Calculated properties

EAM (force field) predicts that CoAg2Cu (space group Ama2, No. 40) has a bulk modulus of 125 GPa.